Calculated properties

Calculations on a (001)-oriented film of CrAl12 (around 8 angstroms thick, outermost aluminum swapped out for silicon) with PBEsol yield a DOS near EF (about ±0.2 eV) of 0.545 states/eV per atom.

With HSE06, we obtain for Mo3N2 [R-3m, no. 166] (remark: doubtful: it includes the strain energy of another functional's geometry) an E_form of -0.32 eV/atom.